DFT results

CuInSn (Fmm2) by LDA (remark: doubtful: it includes the strain energy of another functional's geometry) → energy relative to the P42/mmc order 2.289 meV/atom